DFT results

When orthorhombic Co5Ga2As [#55] is calculated with r2SCAN, the nearest neighbours (Co–As) is 2.31 Å and the nearest neighbours (Co–Ga) is 2.40 Å.
When monoclinic YCrO3 [#15] is calculated with r2SCAN+U, the nearest neighbours (Cr–O) is 1.94 Å and the nearest neighbours (Y–O) is 2.22 Å.
We ran r2SCAN on monoclinic Fr3NpF6 [#12] and found that its nearest neighbours (Np–F) is 2.31 Å and its nearest neighbours (Fr–F) is 2.98 Å.
When cubic Ba3Zn4Al4 [#217] is calculated with r2SCAN, the nearest neighbours (Zn–Al) is 2.60 Å and the nearest neighbours (Ba–Zn) is 3.36 Å.
When orthorhombic Ba6MgPd [#38] is calculated with r2SCAN, the nearest neighbours (Mg–Pd) is 2.69 Å, the nearest neighbours (Ba–Pd) is 3.19 Å, the nearest neighbours (Ba–Mg) is 3.61 Å and the nearest neighbours (Ba–Ba) is 4.02 Å.
When Nb3Ir2In3 [P-62m] is calculated with r2SCAN, the nearest neighbours (Nb–Ir) is 2.75 Å and the nearest neighbours (In–In) is 2.94 Å.
When monoclinic Sc2Cr3Ge4 [#14] is calculated with r2SCAN, the nearest neighbours (Cr–Ge) is 2.51 Å and the nearest neighbours (Sc–Ge) is 2.74 Å.
We ran r2SCAN+rVV10 on monoclinic Bi4CdS7 [#8] and found that its nearest neighbours (Cd–S) is 2.56 Å and its nearest neighbours (Bi–S) is 2.64 Å.
We ran r2SCAN on orthorhombic MoCoIr2 [#38] and found that its nearest neighbours (Co–Ir) is 2.62 Å, its nearest neighbours (Mo–Ir) is 2.62 Å and its nearest neighbours (Ir–Ir) is 2.65 Å.
We ran r2SCAN+rVV10 on monoclinic Y6Bi2As3Te [#12] and found that its nearest neighbours (Y–As) is 2.90 Å, its nearest neighbours (Y–Bi) is 3.10 Å and its nearest neighbours (Y–Te) is 3.13 Å.
We ran r2SCAN+U on calcite-type VBO3 [#167] and found that its nearest neighbours (B–O) is 1.38 Å and its nearest neighbours (V–O) is 2.03 Å.
When monoclinic In3AsSe3 [#8] is calculated with r2SCAN+rVV10, the nearest neighbours (In–Se) is 2.52 Å and the nearest neighbours (In–As) is 2.60 Å.
We ran r2SCAN+rVV10 on Pb2IrBr8 [P-1] and found that its nearest neighbours (Ir–Br) is 2.47 Å and its nearest neighbours (Pb–Br) is 2.85 Å.
When monoclinic Li4FePdO6 [#5] is calculated with r2SCAN+U, the nearest neighbours (Fe–O) is 1.87 Å, the nearest neighbours (Pd–O) is 1.99 Å and the nearest neighbours (Li–O) is 2.03 Å.
When FeRh2Pd [P4/mmm] is calculated with r2SCAN, the nearest neighbours (Fe–Rh) is 2.56 Å and the nearest neighbours (Pd–Pd) is 2.75 Å.
We ran r2SCAN on Ni2Pd5 [C2/c] and found that its nearest neighbours (Ni–Pd) is 2.57 Å.